{"compound": "gaseous TiF4(SMe2)⁻", "system": "doublet, anion of: (dimethyl sulfide)tetrafluorotitanium", "method": "ωB97X-D3(BJ)", "zero-point energy correction [eV]": 2.324}
{"compound": "gaseous Zr(MeCp)Me⁻", "system": "quartet, anion of: methyl(methylcyclopentadienyl)zirconium", "method": "ωB97X-D3(BJ)", "remark": "a ground state's spin is unsure", "zero-point energy correction [eV]": 3.879}
{"compound": "gaseous Si(CH2tBu)(OMe)3", "system": "name: trimethoxy(neopentyl)silane", "method": "ωB97X-D3(BJ)", "zero-point energy correction [eV]": 7.641}
{"compound": "gaseous AlH(SMe)⁺", "system": "singlet, cation of: hydrido(methanethiolato)aluminium", "method": "ωB97X-D3(BJ)", "zero-point energy correction [eV]": 1.254, "lowest normal-mode frequency (harmonic) [cm^-1]": 54, "maximum harmonic vibrational wavenumber [cm^-1]": 3218}
{"compound": "gaseous GeCl2(OH2)⁺", "system": "doublet, cation of: aquadichlorogermanium", "method": "ωB97X-D3(BJ)", "zero-point energy correction [eV]": 0.730, "maximum harmonic vibrational wavenumber [cm^-1]": 3832}
{"compound": "gaseous CrMe2", "system": "name: dimethylchromium", "method": "ωB97X-D3(BJ)", "zero-point energy correction [eV]": 1.861}
{"compound": "gaseous RhCp⁺", "system": "doublet, cation of: (cyclopentadienyl)rhodium", "method": "ωB97X-D3(BJ)", "zero-point energy correction [eV]": 2.269}
{"compound": "gaseous Nb(NMe2)3⁺", "system": "doublet, cation of: tris(dimethylamido)niobium", "method": "ωB97X-D3(BJ)", "zero-point energy correction [eV]": 6.770}